Simulation summary

* α-cristobalite SiO2(101) with 4.9 single silanols per nm², band of the Si-O stretch of OH bonded to Si (mixed with the motion of the slab's own bonds; bend of OH bonded to Si; one mode per cell) at the reacting site before the step O-Hf(C5H5)(NMe2)(OH)* + H2O → O-Hf(C5H5)(OH)2* + HNMe2 (earlier: HfCp(NMe2)3 binds at O-H and loses NMe2 as HNMe2, then H2O replaces the grafted group's NMe2 with OH, releasing HNMe2), 1.6 nm² cell: r²SCAN+rVV10 (remark: not checked against measurements) infrared intensity (per cell, field normal to the surface) 1.3 km/mol